DFT results

* three-coordinate Si site (bonded to 2 Si and 1 O) close to the interface in the Si(001)/nitrided SiO₂ IL/HfO₂ stack, 0.4 Å into the Si from interface 1, the upper (001) face of Si against SiO2, total charge 0, reaction: Si• + H2 → Si-H + H: r²SCAN (remark: one path at one site in one model; the released atom ends up bonded, not free; the same calculation in HSE06 missed its lab check) energy of the initial state with respect to the neutral dangling bond plus free H₂ 0.06 eV, saddle-point energy relative to the neutral dangling bond and H₂ at infinite separation 0.90 eV, E(separated products) − E(separated reactants) 1.02 eV
* a Ga dangling bond (backed by three N) near the interface of SiO2 on the polar faces of Al0.25Ga0.75N, 0.6 Å into the Al0.25Ga0.75N from interface 1, the metal face, (0001), of Al0.25Ga0.75N against SiO2, total charge 0, reaction: Ga• + H2 → Ga-H + H: LC-ωPBE (remark: one path at one site in one model; the H2 is bound to the site; the released atom ends up bonded, not free; not checked against measurements) energy of the initial state with respect to the neutral dangling bond plus free H₂ -0.26 eV, saddle-point energy relative to the neutral dangling bond and H₂ at infinite separation 0.76 eV, E_FS relative to neutral DB + H₂(g) -0.25 eV, E(separated products) − E(separated reactants) 1.01 eV
* Si₂Ge≡Si• defect at a HfO₂/SiO₂ dielectric on Si₀.₅Ge₀.₅(001) pseudomorphic to Si, 0.5 Å into the Si0.5Ge0.5 from interface 1, the upper (001) face of Si0.5Ge0.5 against SiO2, total charge 0, reaction: Si• + H2 → Si-H + H: HSE06 (remark: one path at one site in one model; the bonds that change differ from those named; the released atom ends up bonded, not free; this method missed its lab check) energy of the initial state with respect to the neutral dangling bond plus free H₂ -0.20 eV, saddle-point energy relative to the neutral dangling bond and H₂ at infinite separation 1.23 eV, E_FS relative to neutral DB + H₂(g) 0.01 eV, E(separated products) − E(separated reactants) 1.07 eV
* SiO₂ on Si(110), Si dangling bond (backed by three Si, a centre of the Pb family) near the interface, 0.9 Å into the Si from interface 1, total charge 0, reaction: Si• + H2 → Si-H + H: HSE06 (remark: one path at one site in one model; the released atom ends up bonded, not free; this method missed its lab check) energy of the initial state with respect to the neutral dangling bond plus free H₂ 0.30 eV, saddle-point energy relative to the neutral dangling bond and H₂ at infinite separation 1.28 eV, E_FS relative to neutral DB + H₂(g) 0.40 eV, E(separated products) − E(separated reactants) 1.09 eV
* near-interface Si dangling bond with three N back-bonds at Si₃N₄/GaN(11̄00), 5.0 Å into the amorphous Si3N4 from interface 2, total charge 0, reaction: Si• + H2 → Si-H + H: r2SCAN+rVV10 (remark: one path at one site in one model; the released atom ends up bonded, not free; an end point may not be fully relaxed; the bonds that change differ from those named; not checked against measurements) energy of the initial state with respect to the neutral dangling bond plus free H₂ 0.51 eV, E(separated products) − E(separated reactants) 0.87 eV
* a C dangling bond (backed by three Si) near the interface of Al2O3 on 4H-SiC(0001), 1.0 Å into the 4H-SiC from interface 2, the C face, (000-1), of 4H-SiC against Al2O3, total charge 0, reaction: among the atoms of C• + H2, a step that breaks C-H and Al-H and forms C-H, Al-H and Al-H: LC-ωPBE (remark: one path at one site in one model; the dangling bond's spin starts on another atom; an end point may not be fully relaxed; the path dips below its start; the same calculation in HSE06 missed its lab check) energy of the initial state with respect to the neutral dangling bond plus free H₂ 1.39 eV
* a C dangling bond (backed by three C) near the interface of SiO2 on diamond(111), 0.8 Å into the diamond from interface 2, total charge 0, reaction: C• + H2 → C-H + H: HISS (remark: one path at one site in one model; not checked against measurements) energy of the initial state with respect to the neutral dangling bond plus free H₂ 0.66 eV, saddle-point energy relative to the neutral dangling bond and H₂ at infinite separation 0.84 eV, E_FS relative to neutral DB + H₂(g) 0.43 eV, E(separated products) − E(separated reactants) -0.01 eV
* threefold-coordinated Ge atom with one dangling bond and three Ge neighbours, near the interface between SiO₂ and Ge(001), 0.7 Å into the Ge from interface 1, total charge 0, reaction: Ge• + H2 → Ge-H + H: HISS (remark: one path at one site in one model; not checked against measurements) energy of the initial state with respect to the neutral dangling bond plus free H₂ 0.01 eV, saddle-point energy relative to the neutral dangling bond and H₂ at infinite separation 1.47 eV, E_FS relative to neutral DB + H₂(g) 1.36 eV, E(separated products) − E(separated reactants) 1.33 eV
* threefold-coordinated Ge atom bonded to two Ge and one O, close to the GeO₂/Ge(001) interface, 0.9 Å into the Ge from interface 1, total charge 0, reaction: Ge• + H2 → Ge-H + H: HSE06 (remark: one path at one site in one model; the released atom ends up bonded, not free; not checked against measurements) energy of the initial state with respect to the neutral dangling bond plus free H₂ 0.44 eV, saddle-point energy relative to the neutral dangling bond and H₂ at infinite separation 1.76 eV, E(separated products) − E(separated reactants) 1.58 eV
* a Si dangling bond (backed by three C) near the interface of nitrided SiO2 on the polar faces of 4H-SiC, 0.7 Å into the 4H-SiC from interface 1, the Si face, (0001), of 4H-SiC against nitrided SiO2, total charge 0, reaction: Si• + H2 → Si-H + H: r²SCAN (remark: one path at one site in one model; the same calculation in HSE06 missed its lab check) energy of the initial state with respect to the neutral dangling bond plus free H₂ 0.16 eV, E(separated products) − E(separated reactants) 0.78 eV
* Al dangling bond (backed by three N) near the interface of Si₃N₄ on the polar faces of Al₀.₂₅Ga₀.₇₅N, 0.7 Å into the Al0.25Ga0.75N from interface 1, the metal face, (0001), of Al0.25Ga0.75N against Si3N4, total charge 0, reaction: Al• + H2 → Al-H + H: HSE06 (remark: one path at one site in one model; the H2 is bound to the site; the released atom ends up bonded, not free; not checked against measurements) energy of the initial state with respect to the neutral dangling bond plus free H₂ 0.58 eV, saddle-point energy relative to the neutral dangling bond and H₂ at infinite separation 1.13 eV, E_FS relative to neutral DB + H₂(g) -0.21 eV, E(separated products) − E(separated reactants) 0.93 eV
* a Si dangling bond (backed by three O) near the interface of nitrided SiO2 on Si0.75Ge0.25(110) strained to Si, 6.1 Å into the amorphous SiO2 from interface 1, total charge 0, reaction: Si• + H2 → Si-H + H: HSE06 (remark: one path at one site in one model; this method missed its lab check) energy of the initial state with respect to the neutral dangling bond plus free H₂ 0.03 eV, saddle-point energy relative to the neutral dangling bond and H₂ at infinite separation 0.49 eV, E_FS relative to neutral DB + H₂(g) 0.36 eV, E(separated products) − E(separated reactants) 0.32 eV
* an N dangling bond (backed by three Al) near the interface of Al2O3 on Al0.25Ga0.75N(0001), 1.1 Å into the Al0.25Ga0.75N from interface 2, the N face, (000-1), of Al0.25Ga0.75N against Al2O3, total charge 0, reaction: N• + H2 → N-H + H: RPBE (remark: one path at one site in one model; the start was held apart, and is no minimum; the H2 is bound to the site; the released atom ends up bonded, not free; not checked against measurements) energy of the initial state with respect to the neutral dangling bond plus free H₂ 0.86 eV
* Ge•(Si₂Ge) dangling bond near the relaxed Si₀.₅Ge₀.₅(001)/SiO₂ boundary, 1.4 Å into the Si0.5Ge0.5 from interface 1, total charge 0, reaction: Ge• + H2 → Ge-H + H: r2SCAN+rVV10 (remark: one path at one site in one model; the released atom ends up bonded, not free; the same calculation in HSE06 missed its lab check) energy of the initial state with respect to the neutral dangling bond plus free H₂ 0.09 eV, saddle-point energy relative to the neutral dangling bond and H₂ at infinite separation 1.40 eV, E_FS relative to neutral DB + H₂(g) 0.49 eV, E(separated products) − E(separated reactants) 1.54 eV
* threefold-coordinated Si atom bonded to two Si and one O, close to the Al₂O₃/Si(001) interface, 0.6 Å into the Si from interface 2, the lower (001) face of Si against Al2O3, total charge 0, reaction: Si• + H2 → Si-H + H: r²SCAN (remark: one path at one site in one model; the released atom ends up bonded, not free; the same calculation in HSE06 missed its lab check) energy of the initial state with respect to the neutral dangling bond plus free H₂ 0.08 eV, saddle-point energy relative to the neutral dangling bond and H₂ at infinite separation 0.97 eV, E(separated products) − E(separated reactants) 1.16 eV
* As• defect bonded to one each of Al, Ga and In near the Al₂O₃/In₀.₅Ga₀.₅As(001) (As-terminated) interface, 1.1 Å into the In0.5Ga0.5As from interface 1, the upper As-terminated (001) face of In0.5Ga0.5As against Al2O3, total charge 0, reaction: As• + H2 → As-H + H: r2SCAN+rVV10 (remark: one path at one site in one model; the released atom ends up bonded, not free; not checked against measurements) energy of the initial state with respect to the neutral dangling bond plus free H₂ 0.22 eV, saddle-point energy relative to the neutral dangling bond and H₂ at infinite separation 0.90 eV, E_FS relative to neutral DB + H₂(g) -0.09 eV, E(separated products) − E(separated reactants) 1.79 eV